{"compound": "non-crystalline In–Ga–Zn oxide with [In]:[Ga]:[Zn] = 1:3:6", "system": "metal with a share of the trapped electrons at an O vacancy (charge 0)", "method": "LAK on r²SCAN geometries", "remark": "such values missed their lab check; a learned potential made the glass; some sites may ionize in a larger cell; some sites include a lasting rearrangement of the glass", "size of the quadrupole coupling C_Q of ⁷¹Ga (mean over 19 sites where that is Ga) [MHz]": 22.2, "size of the quadrupole coupling C_Q of ⁷¹Ga (lowest of 19 sites where that is Ga) [MHz]": 5.3, "size of the quadrupole coupling C_Q of ⁷¹Ga (highest of 19 sites where that is Ga) [MHz]": 56.4, "scatter (1σ) of the size of the quadrupole coupling C_Q of ⁷¹Ga (over 19 sites where that is Ga) [MHz]": 10.9}
{"compound": "amorphous ternary oxide containing gallium and zinc in a mole ratio of 2 to 1", "system": "nearest metal to an H on metal at an O vacancy holding one H (charge -1; with two electrons trapped on metals)", "method": "DFT (r2SCAN)", "remark": "such values missed their lab check; a learned potential made the glass; most sites are probably less stable than at charge +1", "size of the quadrupole coupling C_Q of ⁷¹Ga (mean over 4 sites where that is Ga) [MHz]": 23.0, "size of the quadrupole coupling C_Q of ⁷¹Ga (lowest of 4 sites where that is Ga) [MHz]": 12.5, "size of the quadrupole coupling C_Q of ⁷¹Ga (highest of 4 sites where that is Ga) [MHz]": 39.8, "scatter (1σ) of the size of the quadrupole coupling C_Q of ⁷¹Ga (over 4 sites where that is Ga) [MHz]": 12.0}
{"compound": "amorphous InGaZnO4", "system": "nearest metal to an H on metal at an O vacancy holding one H (charge -1; with two electrons trapped on metals)", "method": "DFT (r2SCAN)", "remark": "such values missed their lab check; a learned potential made the glass; most sites may ionize in a larger cell; some sites include a lasting rearrangement of the glass; most sites are probably less stable than at charge +1", "size of the quadrupole coupling C_Q of ⁷¹Ga (mean over 18 sites where that is Ga) [MHz]": 21.2, "size of the quadrupole coupling C_Q of ⁷¹Ga (lowest of 18 sites where that is Ga) [MHz]": 7.9, "size of the quadrupole coupling C_Q of ⁷¹Ga (highest of 18 sites where that is Ga) [MHz]": 34.1, "scatter (1σ) of the size of the quadrupole coupling C_Q of ⁷¹Ga (over 18 sites where that is Ga) [MHz]": 7.2, "size of the quadrupole coupling C_Q of ⁷¹Ga (mean over the 11 sites where it's bonded to 3 O and 1 H) [MHz]": 20.4, "size of the quadrupole coupling C_Q of ⁷¹Ga (mean over the 6 sites where it's bonded to 4 O and 1 H) [MHz]": 23.2}
{"compound": "amorphous ternary oxide containing gallium and zinc in a mole ratio of 5 to 1", "system": "metal with a share of the trapped electrons at an O vacancy holding one H (charge -1; with two electrons trapped on metals)", "method": "DFT (r2SCAN)", "remark": "such values missed their lab check; a learned potential made the glass; most sites are probably less stable than at charge +1", "size of the quadrupole coupling C_Q of ⁷¹Ga (mean over 12 sites where that is Ga) [MHz]": 25.6, "size of the quadrupole coupling C_Q of ⁷¹Ga (lowest of 12 sites where that is Ga) [MHz]": 12.6, "size of the quadrupole coupling C_Q of ⁷¹Ga (highest of 12 sites where that is Ga) [MHz]": 37.1, "scatter (1σ) of the size of the quadrupole coupling C_Q of ⁷¹Ga (over 12 sites where that is Ga) [MHz]": 6.9, "size of the quadrupole coupling C_Q of ⁷¹Ga (mean over the 6 sites where it's bonded to 3 O) [MHz]": 30.4, "size of the quadrupole coupling C_Q of ⁷¹Ga (mean over the 4 sites where it's bonded to 3 O and 1 H) [MHz]": 24.0}
{"compound": "amorphous Ga2O3", "system": "metal atom (of those within 4 Å) whose 1s level changes most at an O vacancy (charge +2)", "method": "HSE06 on r²SCAN geometries", "remark": "such values missed their lab check; a learned potential made the glass; some sites aren't minima in HSE06; some sites include a lasting rearrangement of the glass", "size of the quadrupole coupling C_Q of ⁷¹Ga (mean over 16 sites where that is Ga) [MHz]": 28.5, "size of the quadrupole coupling C_Q of ⁷¹Ga (lowest of 16 sites where that is Ga) [MHz]": 9.9, "size of the quadrupole coupling C_Q of ⁷¹Ga (highest of 16 sites where that is Ga) [MHz]": 55.4, "scatter (1σ) of the size of the quadrupole coupling C_Q of ⁷¹Ga (over 16 sites where that is Ga) [MHz]": 13.5, "size of the quadrupole coupling C_Q of ⁷¹Ga (mean over the 12 sites where it's bonded to 4 O) [MHz]": 31.4, "size of the quadrupole coupling C_Q of ⁷¹Ga (mean over the 3 sites where it's bonded to 5 O) [MHz]": 17.4}
{"compound": "amorphous ternary oxide containing indium and gallium in a mole ratio of 1 to 1", "system": "metal atom (of those within 4 Å) whose 1s level changes most at interstitial H (charge +1)", "method": "LAK on r²SCAN geometries", "remark": "such values missed their lab check; a learned potential made the glass; some sites include a lasting rearrangement of the glass", "size of the quadrupole coupling C_Q of ⁷¹Ga (mean over 6 sites where that is Ga) [MHz]": 16.9, "size of the quadrupole coupling C_Q of ⁷¹Ga (lowest of 6 sites where that is Ga) [MHz]": 7.1, "size of the quadrupole coupling C_Q of ⁷¹Ga (highest of 6 sites where that is Ga) [MHz]": 30.0, "scatter (1σ) of the size of the quadrupole coupling C_Q of ⁷¹Ga (over 6 sites where that is Ga) [MHz]": 8.9}
{"compound": "non-crystalline In–Ga–Zn oxide with [In]:[Ga]:[Zn] = 1:3:2", "system": "metal atom (of those within 4 Å) whose 1s level changes most at an O vacancy (charge +2)", "method": "DFT (r2SCAN)", "remark": "such values missed their lab check; a learned potential made the glass; some sites include a lasting rearrangement of the glass", "size of the quadrupole coupling C_Q of ⁷¹Ga (mean over 7 sites where that is Ga) [MHz]": 36.2, "size of the quadrupole coupling C_Q of ⁷¹Ga (lowest of 7 sites where that is Ga) [MHz]": 18.6, "size of the quadrupole coupling C_Q of ⁷¹Ga (highest of 7 sites where that is Ga) [MHz]": 63.5, "scatter (1σ) of the size of the quadrupole coupling C_Q of ⁷¹Ga (over 7 sites where that is Ga) [MHz]": 17.1}